{"formula": "MoO2(HCl)(NH2)Cl/β-Mo2N(001) (mixed Mo/N termination)", "xc": "rev-vdW-DF2", "remark": "some starts fell apart, so it may be short-lived", "Mo-N bond length within the adsorbate [Å]": 2.18, "N-H bond length within the adsorbate [Å]": 1.02, "longest Mo-O bond length within the adsorbate [Å]": 1.88}